Within r2SCAN+rVV10, polar orthorhombic (Pca21) Hf0.5Zr0.5O2 with Y on 6.25% of the cation sites and Cl on 3.12% of the anion sites (unstressed, one Hf15Zr15Y2O62Cl2 special quasi-random structure, single-domain, long axis labelled 1, positive 3 along the polarization relative to the fluorite parent phase) is found to have a frozen-ion piezoelectric stress coefficient e33 of 0.59 C m⁻², an e33 − e33^(0), with e33^(0) the clamped-ion term of -2.20 C m⁻² and a C33 (clamped-ion) of 415 GPa.
the formation of WO(HCOO)(OH)Cl2 from WO2Cl2 and HCOOH via gas-phase addition was studied in ωB97M-V//ωB97X-D3(BJ) (remark: not checked against measurements; part of the path wasn't followed, so the barrier may be higher), where its 298 K enthalpy of the transition structure for elementary step 2 of 2 on the singlet PES relative to infinitely separated reactants equals -34.8 kJ/mol.
The Ni_Al defect in w-AlN (charge 0, spin 3/2, about C3v symmetry, nucleus: Al with 4 N at 1.88 to 1.90 Å, 3.08 Å from the atom with the most spin, mean of 3 alike) was studied in PBEsol on HSE06 geometries, where its ²⁷Al C_Q equals 2.18 MHz and its spin-up minus spin-down electron count in the atom's Voronoi cell equals 0.008 electrons.
the reaction Al(CH3CH(CH2)CH3)(N(CH3)2)* → Al(N(CH3)2)* + CH3CH(CH2)CH3* on Al-terminated D023-ZrAl3(110) was studied in rev-vdW-DF2 (remark: this method missed its lab check), where its activation energy (E_a) relative to the adsorbed reactant state equals 0.83 eV.
Within DFT (PBEsol), the band of the Si-O stretch of O bonded to Si and Sn (mixed with the Sn-O stretch of O bonded to Si and Sn; one mode per cell) at the reacting site before the step Sn-O-H* + HfCl4 → Sn-O-HfCl3* + HCl (earlier: SnCl4 binds at O-H and loses Cl as HCl, then H2O replaces the grafted group's Cl with OH, releasing HCl (three times)) on (101) surface of α-cristobalite SiO2 with 4.9 Q³ silanols/nm² (cell area 1.6 nm²) (remark: such values missed their lab check in r2SCAN+rVV10) is found to have a harmonic frequency ω of 1025 1/cm.
The N_O-Na_Mg complex in MgO (space group Fm-3m) (net charge +1, electron spin 1/2, roughly Cs local symmetry) was studied in r2SCAN on HSE06 geometries (remark: this charge is never the stable one), where its total magnesium spin population equals 0.04 electrons, its total nitrogen spin population equals 0.71 electrons, its total sodium spin population equals 0.00 electrons and its total oxygen spin population equals 0.25 electrons.
Within r2SCAN meta-GGA, the Li_Ti defect in rock-salt TiC (remark: not checked against measurements) is found to have a trace of the relaxation volume tensor of 0.9 Å3, a slope of the defect formation energy versus biaxial strain in the (001) plane (tensile positive) of -21 meV/% and a strain coefficient of the formation energy for uniaxial stress along [100], tension positive of -9 meV/%.
the 8-formula-unit BaZrO3 perovskite supercell with 1 Zn substituted for Zr and 2 La for Ba (most stable arrangement identified, P1 cell fully relaxed at 0 GPa) was studied in r2SCAN+rVV10 (remark: not checked against measurements), where its effective number of neighbours coordinating lanthanum equals 8.3, its maximum lanthanum offset with respect to its site in the ideal structure equals 0.35 Å, its average Zr bond length equals 2.096 Å, its shortest Zr bond length equals 2.037 Å, its effective number of neighbours coordinating zirconium equals 6 and its maximum zirconium offset with respect to its site in the ideal structure equals 0.06 Å.
Within rev-vdW-DF2, the reaction AlI3* → AlI2* + I* on Al-terminated Al3Ti(110) precovered with 3.6 N(CH3)2 per nm² (1.4 nm² cell) (remark: the barrier may be too high, as the path starts above the reactants' lowest state; the saddle has no imaginary mode on a rigid slab; the layer rearranges into a higher form than its reference, and a lower one may exist) is found to have a d_TS(Al-I), breaking bond of 3.38 Å, a net QTAIM charge on the adsorbate in the transition state of -1.15 e and an E_ZPE(TS) − E_ZPE(IS) of 0.00 eV.
The O_N-H_i complex in c-BN (charge +1, spin 1/2, about C3v symmetry, nucleus: N with 4 B at 1.52 to 1.58 Å, 3.26 Å from the atom with the most spin, mean of 3 alike) was studied in r2SCAN on HSE06 geometries (remark: this charge is never the stable one), where its C_Q(¹⁴N) equals -0.44 MHz and its spin-up minus spin-down electron count in the atom's Voronoi cell equals 0.003 electrons.
One Ar atom in GeO2 glass (at one cell's bottleneck, in a ring of 7 Ge and 7 O atoms, centred 1.51 Å from the nearest atom of the undisturbed glass, closest contact Ar to O 2.69 Å, at the transition state) was studied in r2SCAN+rVV10 (remark: a learned potential made the glass), where its atoms-in-molecules (AIM) charge on argon equals -0.01 e, its maximum atomic displacement of the glass equals 1.45 Å and its glass deformation energy E_def equals 1.22 eV.
Within rev-vdW-DF2, Si/Ti-terminated Ti5Si3(0001) with one outermost Si atom replaced by S (remark: this method missed its lab check on pure metals) is found to have a formation energy of substitutional S on the Si site relative to H2S(g) − H2(g) and Si(s) of -2.27 eV.
Within r2SCAN meta-GGA, an O atom (bonded to 1 In, 1 Ga and 2 Zn; to 1 In, 1 Ga and 1 Zn without the defect; 3.18 Å from the defect) at interstitial H (charge +1; as a hydroxyl; nearest metals Ga at 2.4 Å, In at 2.6 Å, In at 2.7 Å, Zn at 2.8 Å and In at 3.0 Å) in amorphous indium gallium zinc oxide with an atomic ratio of In:Ga:Zn = 3:1:1 (remark: not checked against measurements; a learned potential made the glass; without the cell's charged background, about 0.2 eV higher per unit of positive charge; with the core hole its sign may differ) is found to have an initial-state oxygen 1s core-electron binding energy minus its mean value in the film without defects of -0.69 eV and a ΔE_B(O 1s, initial state) with respect to the same site in the defect-free cell of -0.13 eV.
CHCH2CO adsorbed on the Ir (100) facet was studied in rev-vdW-DF2, where its shortest adsorbate-to-substrate C–Ir bond distance equals 2.05 Å, its longest C-H bond length in the adsorbate equals 1.11 Å, its longest carbon-carbon bond length in the adsorbate equals 1.53 Å and its C–O bond distance in the adsorbate equals 1.21 Å.
The reaction Cd(acac)2* → Cd vacancy + Cd(acac)2(g) at a top Cd atom (originally bonded to 7 F) on CdF2(111) (1.50 nm² cell) was studied in HSE06-D3(BJ)//r2SCAN+rVV10 (remark: not checked against measurements), where its E_des of the etch product equals 3.40 eV.
Within HISS, Ti on Ga's site with added H near the interface of amorphous Al2O3 on β-Ga2O3(-201) (2.3 Å from interface 1 on the β-Ga2O3 side) (remark: one site in one model; a metastable level in HSE06; its depth differs with its charge; not checked against measurements) is found to have an E(0/-1) − E_V(β-Ga2O3) of 4.31 eV.
Within PBEsol ΔSCF on r2SCAN+rVV10 geometries, an O atom (in CO; bonded to C) of the adsorbed product of the step CoCp(CO)2 → Co(C5H5)(CO)* + CO* on bare Al(111) (coverage 0.91 per nm²) (remark: not checked against measurements; the product may have lower forms) is found to have a ΔE_B(O 1s) + Φ(adsorbate-free surface), relative to gaseous (C5H5)Co(CO)2, O bonded to C of -2.37 eV.
the aqueous cleavage of the B-O bond of B(OH)2-OSi(OH)3 (a cluster model of borosilicate glass) by HF (1 further explicit water, etchant at 1 mol/L, associative path) was studied in ωB97M-V/SMD//B3LYP-D4 (remark: this method missed its lab check), where its ΔG(INT3, adduct) vs. separated reactants at 25 °C equals 39.4 kJ/mol and its Gibbs free energy of the product complex relative to the separated reactants at 25 °C equals 12.9 kJ/mol.
Within LAK on r2SCAN geometries, a Ga atom (bonded to 4 O; 2.86 Å from the defect) at interstitial H (charge -1; as a hydroxyl; nearest metals In at 2.5 Å, In at 2.7 Å, In at 2.8 Å, Ga at 2.8 Å and Ga at 2.9 Å) in amorphous indium gallium zinc oxide with an atomic ratio of In:Ga:Zn = 10:1:1 (remark: such values missed their lab check; a learned potential made the glass; it may ionize in a larger cell; metals trap two of the electrons, and in HSE06 such forms are almost never as stable as charge +1) is found to have a nuclear quadrupole coupling constant C_Q of ⁷¹Ga of 16.2 MHz.
Within r2SCAN meta-GGA, a Zn atom (bonded to 3 O; to 4 O without the defect; 2.21 Å from the defect) at an O vacancy (charge 0; the missing O was bonded to 1 In and 3 Zn; nearest metals Zn at 1.7 Å, In at 1.8 Å, Zn at 2.1 Å, Zn at 2.2 Å and Zn at 3.2 Å) in amorphous In-Zn oxide (In:Zn = 1:5) (remark: not checked against measurements; a learned potential made the glass; includes a lasting rearrangement of the glass; with the core hole its sign may differ) is found to have an initial-state zinc 1s core-electron binding energy minus its mean value in the film without defects of 1.01 eV and a ΔE_B(Zn 1s, initial state) with respect to the same site in the defect-free cell of 0.89 eV.
an O DB (two Hf backbonds) + H near the a-HfO2/ML-MoS2 interface (d_int = 1.5 Å (in a-HfO2, from interface #2)) was studied in HSE06+D3(BJ) (remark: one site in one model; a lower structure may be missing; not checked against measurements), where its binding energy (positive if bound) relative to interstitial H 5.4 Å into the amorphous HfO2 (Fermi level at the VBM of monolayer MoS2) equals -0.44 eV, its binding energy (positive if bound) relative to interstitial H 5.4 Å into the amorphous HfO2 (Fermi level at mid-gap of monolayer MoS2) equals 0.64 eV and its binding energy (positive if bound) relative to interstitial H 5.4 Å into the amorphous HfO2 (Fermi level at the CBM of monolayer MoS2) equals 0.64 eV.
The P_N-Ga_i complex in wurtzite GaN (space group P63mc) (overall spin moment 1 μB when the defect charge is +2, 0 μB when it is +1) was studied in DD-r2SCAN (remark: one charge is never the lowest (negative U); such values missed their lab check), where its free-to-bound emission linewidth at 0 K (electron capture in charge state +2) equals 0.36 eV and its PL band width W(0 K) for hole capture by the +1 state equals 0.39 eV.
Oxygen on a nitrogen site at a coherent twin boundary on (111) passing through the cation plane in HfN (space group Fm-3m) was studied in PBEsol on r2SCAN geometries (remark: not checked against measurements; the reference site may not be converged), where its segregation energy at the site closest to the fault plane (negative = bound) equals -0.107 eV.
A random distribution of F on the Si sublattice of NiSi (space group Pnma) (12% of Si sites, equivalent to 6.2 per 100 total lattice sites) was studied in r2SCAN on PBEsol geometries (remark: many defects may have changed form on relaxing; a cell changed shape, which a film might not allow), where its approx. Ni share of PDOS(E_F) equals 83 %, its approx. Si share of PDOS(E_F) equals 14 % and its approx. F share of PDOS(E_F) equals 3 %.